| crystal | space group | system | theory | result |
|---|---|---|---|---|
| LaO2 | #38 | - | PET-OMat-S (machine-learned potential) | energy per atom referenced to the Immm structure -7.32 meV per atom |
| Ca3Ga6BiSb2 | #12 | - | DFT-PBEsol | calculated bandgap energy 0.00 eV |
| Ba2AgGa | #160 | - | SevenNet-l3i5 (machine-learned potential) | volume 45.5 Å^3/atom |
| BaIrPdO6 | #149 | - | BLYP | magnetic moment 0.33 Bohr magnetons per atom |
| CrB-type YGe | - | +1.2% [010]/[100] shear strain | hybrid DFT (HSE06) | wavenumber of the lowest-lying optical phonon at the Brillouin zone centre (negative if imaginary) 110.5 1/cm |
| Ta2Rh2In | #139 | - | DFT-PBEsol | resistivity–mean free path product in the basal plane 13.54 10⁻¹⁶ Ω m²; (ρλ)_c 13.32 10⁻¹⁶ Ω m²; Hill-averaged Poisson ratio 0.395 |
| SrPdF6 | R-3m | - | hybrid DFT (HSE06) | calculated bandgap energy 4.07 eV |
| Ba2Te2SeS | P1 | -1.2% biaxial strain in the (001) plane | hybrid DFT (HSE06) | cell length a 5.128 Å; length of lattice vector b 5.595 Å; unit-cell edge length c 8.893 Å; density 4.866 g/cc; mean nearest-neighbour distance 2.786 Å; shortest center-to-vertex distance in the Ba coordination polyhedron 3.279 Å |
| Ag2Au4In | #8 | - | DFT (r2SCAN) | DOS within ~0.4 eV of EF 0.267 states/eV per atom; ω_max(Γ) of the simulation cell 137.7 1/cm; mixing energy relative to Ag6In and Au6In in the C2/m structure -53.30 meV per atom |
| KNaMg2P2 | #99 | - | DFT-PBEsol | volume 23.0 Å^3/atom |
| K2ZrClI3Br2 | #8 | - | DFT (r2SCAN) | formation energy -1.79 eV atom⁻¹ |
| ZrTe | P4/nmm | -2.4% biaxial strain in the (001) plane | HSE06+D3(BJ) | average in-plane stress (σxx + σyy)/2 (tensile > 0) -6.300 GPa |